Relaxed structures from a DFT study of interstitial O near the interface of SiO2 on the polar faces of Al0.25Ga0.75N

They can include metastable forms and reference structures, such as a clean host or a free molecule. Learned potentials proposed many of the starting structures, and made any amorphous part.

A periodic cell (Al20Ga59H6N75O74Si33, charge +2), relaxed in r2SCAN:
267
Lattice="11.4786 0 0 -0.4415 11.4701 0 0.8757 -0.6175 24.9292" pbc="T T T"
N 2.295 8.831 0.434
N 8.497 7.166 0.489
N 4.625 11.057 0.582
N 9.406 4.146 0.672
N 6.232 4.877 0.703
N 3.311 5.691 0.686
N 0.158 6.434 0.689
N 5.428 7.93 0.676
N 1.03 3.384 0.846
N 10.752 9.553 0.849
N 7.787 10.317 0.843
N 1.881 0.407 0.865
N 10.374 1.118 0.927
N 7.225 1.897 0.862
N 4.128 2.678 0.948
Ga 10.293 7.706 1.242
Ga 4.093 9.297 1.219
Ga 3.74 0.827 1.327
Ga 11.155 4.69 1.345
Ga 8.046 5.401 1.259
Ga 1.896 7.045 1.281
Ga 7.231 8.512 1.316
Al 1.047 10.06 1.29
Ga 6.795 0.072 1.359
Ga 9.02 2.378 1.41
Ga 2.776 3.943 1.434
Al 5.033 6.178 1.371
Al 9.486 10.845 1.448
Al 0.59 1.643 1.465
Ga 5.904 3.148 1.504
N 8.033 5.441 3.234
N 1.979 7.005 3.246
N 10.279 7.713 3.215
N 4.11 9.219 3.216
N 1.105 9.976 3.202
N 6.778 0.082 3.304
N 3.729 0.847 3.291
N 0.629 1.638 3.325
N 8.978 2.399 3.35
N 11.172 4.685 3.285
N 5.011 6.209 3.261
N 7.164 8.477 3.259
N 9.448 10.788 3.318
N 5.913 3.202 3.405
N 2.811 3.993 3.354
Ga 1.951 0.321 3.889
Ga 10.328 1.117 3.941
Ga 9.395 4.201 3.93
Al 6.322 4.969 3.928
Al 3.267 5.741 3.911
Ga 0.165 6.474 3.884
Ga 8.519 7.217 3.899
Al 5.429 7.984 3.868
Al 2.387 8.758 3.887
Ga 10.786 9.496 3.873
Ga 7.666 10.269 3.927
Ga 4.578 11.014 3.927
Ga 7.215 1.867 3.974
Ga 4.125 2.646 3.952
Ga 1.032 3.428 3.955
N 1.942 0.336 5.831
N 6.329 4.97 5.819
N 3.238 5.754 5.81
N 5.419 8.021 5.779
N 2.409 8.735 5.812
N 10.781 9.509 5.82
N 10.323 1.109 5.874
N 7.195 1.835 5.907
N 4.119 2.647 5.887
N 1 3.442 5.884
N 9.446 4.212 5.876
N 0.192 6.449 5.854
N 8.53 7.241 5.852
N 7.628 10.305 5.882
N 4.603 11.004 5.89
Al 1.934 6.981 6.429
Al 6.77 0.082 6.492
Ga 3.704 0.836 6.487
Ga 0.622 1.618 6.483
Ga 8.985 2.394 6.465
Ga 5.902 3.182 6.495
Ga 2.787 3.957 6.462
Al 11.189 4.695 6.46
Ga 8.084 5.46 6.521
Ga 5.015 6.245 6.509
Ga 10.31 7.741 6.467
Ga 7.179 8.502 6.502
Al 4.146 9.251 6.459
Ga 1.062 10.027 6.467
Ga 9.437 10.776 6.46
N 11.189 4.67 8.349
N 1.935 6.96 8.332
N 6.768 0.102 8.39
N 3.679 0.884 8.441
N 0.656 1.575 8.427
N 8.984 2.382 8.386
N 5.871 3.223 8.449
N 2.816 3.918 8.399
N 10.285 7.773 8.42
N 4.185 9.229 8.374
N 1.074 10.093 8.433
N 9.447 10.764 8.398
N 8.042 5.442 8.476
N 5.066 6.243 8.505
N 7.141 8.478 8.471
Ga 2.388 8.759 8.934
Ga 10.318 1.099 8.989
Ga 7.214 1.904 9.034
Al 4.123 2.671 8.95
Ga 1.04 3.386 9.041
Ga 9.423 4.164 9.026
Ga 3.28 5.684 9.041
Ga 0.131 6.464 8.951
Ga 7.668 10.28 9.017
Ga 4.566 11.04 9.039
Al 1.966 0.367 9.064
Al 6.324 4.946 9.139
Ga 8.523 7.239 9.109
Ga 10.791 9.539 9.095
Al 5.426 8.006 9.162
N 4.085 2.732 10.79
N 10.303 1.117 10.892
N 9.443 4.1 10.942
N 0.155 6.499 10.881
N 2.367 8.689 10.869
N 7.702 10.288 10.935
N 1.999 0.395 11.014
N 7.258 1.913 10.985
N 0.989 3.31 10.99
N 3.206 5.722 11.03
N 4.536 11.024 11.026
N 6.321 4.928 11.102
N 8.539 7.245 11.056
N 10.838 9.587 11.106
Al 1.882 6.96 11.213
N 5.348 8.078 11.156
Ga 6.792 0.111 11.535
Ga 3.811 1.004 11.536
Ga 11.206 4.677 11.531
Al 0.555 1.536 11.58
Al 9.019 2.363 11.58
Ga 5.822 3.08 11.594
Ga 1.197 10.062 11.618
Ga 9.433 10.833 11.581
Ga 2.754 3.896 11.652
Ga 8.15 5.412 11.668
Ga 10.331 7.745 11.743
Ga 7.213 8.543 11.706
Al 3.948 9.34 11.674
Ga 4.978 6.218 11.815
O 5.07 1.958 13.031
O 2.658 9.774 13.113
O 11.714 0.94 13.192
H 2.753 3.782 13.179
O 6.948 -0.07 13.302
O 9.318 2.133 13.267
O 11.396 5.143 13.268
H 10.492 7.862 13.274
O 8.71 5.227 13.373
O 7.531 8.911 13.47
O 4.998 6.02 13.633
O 9.088 11.033 13.748
Si 10.302 1.078 13.981
Si 7.5 10.406 14.064
Si 10.098 5.227 14.206
Si 5.202 2.266 14.646
O 3.275 7.699 14.57
Si 2.999 9.281 14.682
O 6.386 3.402 14.758
O 4.394 10.04 14.902
Si 4.133 6.361 14.956
O 3.725 2.727 15.12
O 10.163 4 15.239
O 2.981 5.237 15.223
O 10.09 6.558 15.163
O 10.63 1.455 15.514
O 5.596 1.014 15.573
O 6.912 10.475 15.579
O 1.155 3.235 15.688
Si 2.687 3.755 15.813
O 1.889 9.534 15.825
O 7.754 5.585 15.865
Si 5.361 10.912 15.864
Si 11.074 2.948 16.034
Si 7.119 4.07 16.057
O 5.024 6.595 16.33
Si 8.935 6.67 16.286
O 8.629 8.267 16.509
O 10.917 9.647 16.646
O 8.134 3.01 16.736
O 5.916 4.281 17.126
Si 0.963 9.387 17.167
O 2.992 3.796 17.377
Si 9.468 9.389 17.35
O 4.854 10.556 17.35
O 10.621 3.065 17.593
O 8.615 10.745 17.627
Si 5.58 5.775 17.656
O 9.459 6.176 17.738
O 1.072 7.93 17.914
Si 9.06 2.965 18.081
O 1.431 10.527 18.243
O 6.916 6.289 18.475
Si 3.127 4.62 18.738
O 4.387 5.642 18.731
O 9.862 8.897 18.85
Si 5.362 -0.458 18.899
O 8.876 1.587 18.881
Si 8.42 5.777 18.921
Si 8.466 0.038 18.954
O 1.82 5.542 18.968
O 6.888 -0.062 19.147
O 4.473 0.89 19.121
O 8.562 4.165 19.066
Si 1.379 7.065 19.276
Si 1.666 -0.38 19.762
O 3.372 3.433 19.797
O 4.453 9.74 19.813
O 2.067 1.177 19.953
Si 3.545 1.855 20.047
O 2.6 7.813 20.031
Si 9.932 9.83 20.185
O 11.175 10.853 20.191
O 8.9 6.481 20.294
O 11.577 6.889 20.276
O 8.636 10.774 20.268
Si 3.26 9.114 20.718
O 2.141 10.279 20.822
Si 10.184 7.122 21.048
O 10.02 8.709 21.329
O 4.281 1.896 21.502
O 5.262 4.382 21.753
O 5.876 -0.201 22.075
O 3.639 8.688 22.259
Si 5.207 1.154 22.565
O 10.131 6.459 22.574
O 5.39 4.291 23.089
O 6.151 8.642 23.133
O 1.562 7.302 23.225
O 8.848 4.101 23.322
O 11.527 4.224 23.262
O 2.742 4.707 23.296
O 10.192 1.883 23.39
O 6.322 2.064 23.351
O 7.414 6.226 23.397
O 1.555 0.896 23.506
O 4.735 6.598 23.504
Si 2.671 8.402 23.542
Ga 6.025 10.374 23.529
O 8.21 -0.555 23.581
O 8.707 8.319 23.576
O 10.345 10.324 23.611
O 4.138 0.602 23.713
Ga 1.148 5.582 23.659
Si 8.977 6.741 23.677
O 1.952 9.863 23.676
Si 10.254 3.428 23.787
Ga 7.16 3.686 23.754
Si 6.197 7.255 23.834
Ga 11.291 0.565 23.873
Si 4.107 5.172 23.881
Si 2.706 -0.063 24.037
Si 8.87 9.851 24
H 1.921 2.739 24.75
H 8.099 1.218 24.767
H 11.568 9.034 24.758
H 5.096 2.079 24.865

A periodic cell (Al20Ga59H6N75O74Si33, charge +2), relaxed in r2SCAN:
267
Lattice="11.4786 0 0 -0.4415 11.4701 0 0.8757 -0.6175 24.9292" pbc="T T T"
N 8.518 7.149 0.49
N 2.266 8.817 0.587
N 4.626 11.022 0.586
N 9.412 4.129 0.697
N 3.304 5.694 0.747
N 0.169 6.421 0.726
N 5.437 7.913 0.702
N 6.251 4.871 0.753
N 1.891 0.394 0.889
N 10.381 1.107 0.945
N 7.23 1.877 0.873
N 4.138 2.663 0.947
N 1.041 3.374 0.865
N 10.759 9.546 0.89
N 7.794 10.297 0.853
Ga 3.758 0.819 1.324
Ga 8.043 5.383 1.26
Ga 1.918 6.979 1.335
Ga 10.3 7.688 1.255
Ga 7.242 8.487 1.315
Ga 4.114 9.274 1.262
Ga 6.8 0.055 1.352
Ga 9.02 2.367 1.416
Ga 2.796 3.943 1.44
Ga 11.158 4.673 1.357
Al 5.032 6.15 1.395
Al 1.034 10.07 1.386
Al 0.599 1.64 1.474
Ga 5.916 3.145 1.501
Al 9.484 10.836 1.462
N 10.285 7.706 3.236
N 4.116 9.208 3.249
N 6.78 0.069 3.308
N 3.735 0.837 3.298
N 0.634 1.631 3.34
N 11.179 4.676 3.304
N 8.046 5.433 3.253
N 5.017 6.202 3.294
N 1.979 6.993 3.3
N 7.172 8.466 3.269
N 1.102 9.978 3.268
N 9.448 10.782 3.335
N 8.983 2.388 3.363
N 5.918 3.188 3.416
N 2.819 3.979 3.375
Ga 1.96 0.327 3.91
Ga 10.333 1.11 3.946
Ga 9.4 4.193 3.934
Al 6.331 4.959 3.928
Al 3.276 5.728 3.929
Ga 0.168 6.465 3.901
Ga 8.524 7.205 3.906
Al 5.438 7.97 3.882
Al 2.391 8.745 3.915
Ga 10.779 9.486 3.896
Ga 7.666 10.256 3.928
Ga 4.584 11.006 3.934
Ga 7.218 1.855 3.972
Ga 4.134 2.637 3.955
Ga 1.041 3.422 3.96
N 6.336 4.963 5.827
N 3.244 5.747 5.831
N 5.425 8.017 5.795
N 2.413 8.731 5.838
N 10.781 9.505 5.84
N 1.947 0.337 5.851
N 10.329 1.104 5.883
N 7.201 1.828 5.912
N 4.125 2.64 5.897
N 1.004 3.437 5.895
N 9.452 4.205 5.886
N 0.193 6.445 5.875
N 8.534 7.236 5.864
N 7.632 10.299 5.889
N 4.607 11 5.899
Al 1.938 6.974 6.436
Al 6.773 0.078 6.492
Ga 3.712 0.834 6.492
Ga 0.625 1.618 6.489
Ga 8.989 2.389 6.464
Ga 5.909 3.178 6.492
Ga 2.793 3.951 6.462
Al 11.193 4.691 6.465
Ga 8.088 5.453 6.522
Ga 5.022 6.238 6.512
Ga 10.312 7.735 6.474
Ga 7.184 8.496 6.506
Al 4.153 9.247 6.466
Ga 1.065 10.026 6.472
Ga 9.438 10.773 6.463
N 1.938 6.958 8.342
N 6.772 0.101 8.39
N 3.683 0.884 8.447
N 0.658 1.578 8.434
N 8.989 2.382 8.386
N 2.817 3.92 8.402
N 11.192 4.67 8.356
N 10.288 7.775 8.428
N 4.19 9.228 8.38
N 1.076 10.095 8.439
N 9.451 10.767 8.403
N 5.875 3.224 8.45
N 8.046 5.441 8.48
N 5.07 6.244 8.509
N 7.144 8.477 8.477
Al 4.127 2.673 8.94
Ga 0.133 6.463 8.948
Ga 2.392 8.761 8.929
Ga 10.322 1.1 8.99
Ga 7.219 1.904 9.024
Ga 1.044 3.388 9.041
Ga 9.427 4.163 9.026
Ga 3.286 5.684 9.04
Ga 7.673 10.279 9.012
Ga 4.569 11.039 9.034
Al 1.968 0.368 9.064
Al 6.327 4.949 9.138
Ga 8.528 7.236 9.105
Ga 10.796 9.54 9.095
Al 5.429 8.005 9.164
N 4.08 2.744 10.78
N 10.308 1.123 10.893
N 9.447 4.105 10.942
N 0.153 6.508 10.88
N 2.37 8.693 10.86
N 7.706 10.293 10.926
N 1.999 0.401 11.012
N 7.264 1.919 10.971
N 0.99 3.321 10.992
N 3.208 5.729 11.031
N 4.536 11.03 11.021
N 6.321 4.94 11.103
N 8.543 7.249 11.05
N 10.84 9.593 11.108
Al 1.883 6.967 11.2
N 5.35 8.082 11.158
Ga 6.794 0.118 11.514
Ga 3.81 1.012 11.515
Ga 11.206 4.686 11.531
Al 0.559 1.545 11.577
Al 9.02 2.369 11.574
Ga 5.83 3.092 11.568
Ga 2.756 3.906 11.641
Ga 1.201 10.064 11.615
Ga 9.435 10.839 11.576
Ga 8.152 5.416 11.664
Ga 10.33 7.751 11.734
Ga 7.218 8.546 11.69
Al 3.948 9.345 11.663
Ga 4.977 6.226 11.824
O 5.094 1.984 12.993
O 2.635 9.774 13.092
O 11.725 0.976 13.196
H 2.744 3.798 13.173
O 6.963 -0.079 13.276
O 9.312 2.143 13.263
O 11.403 5.177 13.262
H 10.486 7.88 13.269
O 8.716 5.257 13.367
O 7.576 8.908 13.447
O 4.968 6.044 13.646
O 9.111 11.046 13.722
Si 10.307 1.1 13.974
Si 7.532 10.406 14.027
Si 10.102 5.259 14.198
Si 5.221 2.319 14.596
O 3.262 7.725 14.608
O 6.392 3.463 14.718
Si 2.987 9.309 14.664
O 4.387 10.084 14.826
Si 4.114 6.38 14.978
O 3.733 2.749 15.061
O 10.172 4.025 15.219
O 10.086 6.587 15.158
O 2.97 5.249 15.258
O 5.653 1.065 15.491
O 10.623 1.477 15.509
O 6.93 10.478 15.532
O 1.16 3.241 15.667
Si 2.696 3.746 15.803
O 7.738 5.623 15.847
O 1.862 9.588 15.787
Si 5.386 10.96 15.754
Si 11.079 2.971 16.017
Si 7.119 4.104 16.035
Si 8.917 6.704 16.268
O 4.998 6.605 16.356
O 8.605 8.298 16.484
O 10.857 9.738 16.559
O 8.141 3.044 16.709
O 5.91 4.284 17.103
Si 0.881 9.38 17.081
O 4.871 10.661 17.236
Si 9.435 9.44 17.305
O 3.026 3.7 17.364
O 10.631 3.113 17.573
O 8.571 10.783 17.589
Si 5.541 5.756 17.669
O 9.425 6.206 17.723
O 0.86 7.85 17.685
Si 9.068 2.999 18.055
O 1.375 10.419 18.252
O 6.872 6.282 18.488
Si 3.068 4.563 18.711
O 4.339 5.575 18.73
Si 5.37 -0.313 18.758
O 1.73 5.482 18.805
O 9.872 8.954 18.795
Si 8.464 0.086 18.924
O 8.924 1.619 18.856
Si 8.391 5.792 18.906
O 4.468 1.012 18.995
O 8.55 4.183 19.045
Si 1.269 7.015 19.037
O 6.881 0.056 19.096
O 2.605 7.822 19.493
O 4.443 9.838 19.579
Si 1.661 -0.474 19.779
O 3.238 3.417 19.831
O 2.125 1.053 20.004
Si 3.548 1.848 20.053
O 11.581 6.93 20.186
Si 9.913 9.842 20.163
O 8.618 10.791 20.227
O 11.173 10.844 20.236
O 8.896 6.494 20.265
Si 3.27 9.033 20.292
O 2.141 10.076 20.769
Si 10.19 7.121 21.012
O 9.997 8.704 21.288
O 4.352 1.85 21.455
O 3.833 8.1 21.578
O 5.864 -0.271 22.059
O 10.136 6.449 22.528
Si 5.248 1.122 22.56
O 3.868 8.875 22.749
O 6.252 8.591 23.137
O 5.372 4.167 23.244
O 11.498 4.253 23.297
O 1.641 7.268 23.26
O 6.422 1.925 23.355
O 10.208 1.886 23.397
O 8.805 4.082 23.383
O 2.779 4.66 23.366
O 7.435 6.215 23.412
O 1.563 0.863 23.517
Ga 6.034 10.336 23.522
O 4.715 6.582 23.579
O 8.765 8.3 23.578
O 10.361 10.319 23.631
O 7.777 10.88 23.584
O 4.143 0.562 23.694
Ga 7.047 3.709 23.729
Ga 1.219 5.528 23.704
Si 8.999 6.713 23.665
O 1.927 9.825 23.731
Si 10.228 3.432 23.806
Si 2.643 8.357 23.806
Ga 11.294 0.565 23.886
Si 4.222 5.051 23.874
Si 6.193 7.197 23.858
Si 8.886 9.83 24.008
Si 2.715 -0.087 24.056
H 8.083 1.228 24.777
H 1.944 2.744 24.768
H 11.579 9.047 24.8
H 5.107 2.088 24.861

A periodic cell (Al20Ga59H6N75O74Si33, charge +1, net moment 1 μB), relaxed in r2SCAN:
267
Lattice="11.4786 0 0 -0.4415 11.4701 0 0.8757 -0.6175 24.9292" pbc="T T T"
H 4.147 2.766 0.006
N 2.296 8.855 0.437
N 8.51 7.184 0.475
N 6.198 4.922 0.643
N 0.204 6.413 0.604
N 4.627 11.066 0.593
N 9.402 4.164 0.66
N 5.435 7.948 0.698
N 10.759 9.561 0.839
N 7.786 10.332 0.834
N 1.869 0.41 0.89
N 10.362 1.131 0.93
N 7.222 1.919 0.852
N 1.03 3.373 0.888
N 3.27 5.668 0.931
N 4.118 2.669 1.019
Ga 8.012 5.406 1.199
Ga 1.897 7.058 1.24
Ga 10.325 7.692 1.179
Ga 4.097 9.308 1.22
Ga 6.796 0.097 1.346
Ga 3.744 0.827 1.335
Ga 11.16 4.701 1.308
Ga 7.24 8.527 1.307
Al 1.048 10.067 1.299
Ga 9.01 2.402 1.396
Ga 5.901 3.196 1.443
Al 5.051 6.196 1.383
Al 9.485 10.851 1.434
Al 0.574 1.64 1.483
Ga 2.756 3.878 1.562
N 8.026 5.446 3.207
N 1.983 7.009 3.241
N 10.293 7.706 3.177
N 4.113 9.223 3.224
N 1.105 9.977 3.21
N 6.779 0.091 3.299
N 3.727 0.84 3.309
N 0.62 1.633 3.344
N 8.978 2.406 3.344
N 11.174 4.689 3.269
N 5.013 6.22 3.281
N 7.17 8.485 3.255
N 9.448 10.787 3.309
N 5.913 3.215 3.382
N 2.799 3.967 3.465
Ga 1.95 0.321 3.894
Ga 10.317 1.116 3.935
Ga 9.391 4.214 3.905
Al 6.324 4.972 3.917
Al 3.266 5.741 3.919
Ga 0.173 6.474 3.866
Ga 8.527 7.215 3.866
Al 5.433 7.99 3.867
Al 2.39 8.755 3.883
Ga 10.785 9.488 3.854
Ga 7.665 10.275 3.915
Ga 4.582 11.014 3.924
Ga 7.209 1.883 3.953
Ga 4.144 2.635 3.967
Ga 1.007 3.423 3.98
N 1.941 0.338 5.839
N 6.331 4.972 5.816
N 3.239 5.761 5.823
N 0.193 6.45 5.848
N 8.533 7.244 5.832
N 5.423 8.026 5.781
N 2.411 8.736 5.814
N 10.779 9.508 5.808
N 10.319 1.109 5.873
N 7.196 1.84 5.897
N 4.129 2.642 5.906
N 0.987 3.44 5.907
N 9.445 4.217 5.863
N 7.629 10.308 5.875
N 4.607 11.004 5.893
Al 1.933 6.984 6.427
Ga 9.436 10.776 6.449
Al 6.772 0.088 6.483
Ga 3.707 0.834 6.488
Ga 0.616 1.615 6.485
Ga 8.982 2.401 6.452
Ga 5.908 3.186 6.495
Ga 2.787 3.956 6.452
Al 11.182 4.701 6.459
Ga 8.085 5.465 6.508
Ga 5.018 6.248 6.503
Ga 10.31 7.741 6.453
Ga 7.185 8.504 6.489
Al 4.149 9.253 6.455
Ga 1.06 10.026 6.458
N 11.185 4.674 8.349
N 1.934 6.962 8.332
N 6.77 0.106 8.385
N 3.679 0.883 8.444
N 0.654 1.574 8.429
N 8.983 2.387 8.38
N 2.816 3.918 8.395
N 10.284 7.774 8.41
N 4.186 9.23 8.373
N 1.073 10.093 8.429
N 9.447 10.766 8.391
N 5.875 3.226 8.451
N 8.042 5.446 8.469
N 5.068 6.245 8.503
N 7.142 8.479 8.463
Al 4.123 2.673 8.943
Ga 0.128 6.468 8.946
Ga 2.389 8.761 8.926
Ga 10.315 1.101 8.982
Ga 7.215 1.906 9.029
Ga 1.039 3.389 9.034
Ga 9.42 4.168 9.019
Ga 3.281 5.684 9.033
Ga 7.667 10.281 9.007
Ga 4.568 11.041 9.033
Al 1.965 0.367 9.058
Al 6.325 4.949 9.133
Ga 8.524 7.242 9.102
Ga 10.789 9.539 9.083
Al 5.429 8.007 9.154
N 4.089 2.731 10.784
N 10.303 1.119 10.887
N 9.445 4.101 10.94
N 0.158 6.497 10.875
N 2.369 8.69 10.863
N 7.702 10.289 10.928
N 1.999 0.394 11.01
N 7.261 1.914 10.982
N 0.994 3.31 10.985
N 3.209 5.721 11.024
N 4.539 11.024 11.022
N 6.323 4.929 11.098
N 8.542 7.246 11.05
N 10.837 9.585 11.092
Al 1.885 6.959 11.197
N 5.35 8.078 11.151
Ga 6.796 0.111 11.531
Ga 3.812 1.003 11.523
Ga 11.212 4.677 11.522
Al 0.555 1.537 11.572
Al 9.02 2.363 11.575
Ga 5.824 3.08 11.586
Ga 1.194 10.058 11.598
Ga 9.435 10.832 11.562
Ga 2.756 3.894 11.652
Ga 8.152 5.417 11.658
Ga 10.337 7.746 11.743
Ga 7.217 8.544 11.698
Al 3.95 9.339 11.667
Ga 4.978 6.217 11.808
O 5.074 1.961 13.029
O 2.679 9.767 13.11
O 11.714 0.943 13.186
H 2.773 3.78 13.175
O 6.947 -0.071 13.3
O 9.318 2.132 13.264
O 11.401 5.136 13.263
H 10.515 7.86 13.265
O 8.717 5.218 13.366
O 7.53 8.91 13.466
O 5.001 6.016 13.629
O 9.088 11.033 13.749
Si 10.302 1.076 13.976
Si 7.499 10.405 14.06
Si 10.106 5.224 14.202
Si 5.208 2.262 14.643
O 3.281 7.691 14.576
Si 3.007 9.274 14.679
O 6.392 3.398 14.758
O 4.397 10.033 14.924
Si 4.141 6.354 14.955
O 3.733 2.72 15.126
O 10.171 3.998 15.235
O 2.992 5.231 15.234
O 10.09 6.555 15.156
O 10.634 1.453 15.508
O 5.604 1.011 15.569
O 6.914 10.472 15.578
O 1.163 3.231 15.688
Si 2.697 3.748 15.82
O 1.882 9.525 15.809
O 7.757 5.582 15.856
Si 5.366 10.911 15.877
Si 11.081 2.945 16.029
Si 7.124 4.067 16.056
O 5.036 6.592 16.326
Si 8.938 6.667 16.279
O 8.63 8.264 16.505
O 10.917 9.646 16.638
O 8.141 3.01 16.736
O 5.922 4.277 17.125
Si 0.964 9.381 17.156
Si 9.468 9.387 17.345
O 2.999 3.779 17.384
O 4.864 10.573 17.367
O 10.629 3.062 17.589
O 8.617 10.743 17.625
Si 5.585 5.771 17.655
O 9.463 6.169 17.728
O 1.069 7.924 17.902
Si 9.069 2.965 18.081
O 1.442 10.525 18.222
O 6.923 6.287 18.468
Si 3.135 4.609 18.743
O 4.39 5.641 18.725
O 9.865 8.893 18.841
Si 5.37 -0.45 18.924
O 8.887 1.586 18.877
O 1.826 5.536 18.948
Si 8.427 5.779 18.917
Si 8.475 0.036 18.957
O 8.573 4.167 19.065
O 6.9 -0.062 19.158
O 4.491 0.898 19.155
Si 1.386 7.058 19.264
Si 1.676 -0.377 19.742
O 3.392 3.436 19.809
O 4.462 9.738 19.824
O 2.07 1.179 19.927
O 2.611 7.812 20.003
Si 3.548 1.856 20.081
Si 9.947 9.831 20.175
O 11.18 10.864 20.155
O 8.909 6.497 20.279
O 11.586 6.879 20.265
O 8.648 10.77 20.266
Si 3.26 9.107 20.717
O 2.137 10.269 20.802
Si 10.196 7.124 21.043
O 10.055 8.715 21.317
O 4.211 1.884 21.553
O 5.836 -0.153 22.112
O 3.625 8.65 22.247
O 5.59 4.448 22.424
Si 5.193 1.218 22.623
O 2.788 5.03 22.575
O 10.128 6.461 22.555
Si 4.29 5.085 23.088
O 6.129 8.656 23.174
O 8.812 4.138 23.347
O 11.553 4.242 23.278
O 1.482 7.386 23.279
O 10.198 1.923 23.363
O 6.273 2.132 23.419
O 7.422 6.275 23.405
O 1.555 0.924 23.531
Ga 6.982 3.886 23.541
Ga 1.27 5.578 23.511
Ga 6.016 10.401 23.529
O 8.206 -0.544 23.569
O 4.729 6.568 23.595
O 8.74 8.344 23.553
Si 2.662 8.421 23.551
O 10.346 10.364 23.605
Si 8.987 6.761 23.667
O 1.986 9.903 23.658
O 4.135 0.644 23.781
Si 10.23 3.472 23.765
Ga 11.283 0.607 23.875
Si 6.175 7.256 23.857
Si 8.873 9.873 23.988
Si 2.707 -0.033 24.063
O 4.155 4.316 24.592
H 11.59 9.048 24.747
H 8.084 1.279 24.756
H 1.984 2.707 24.797
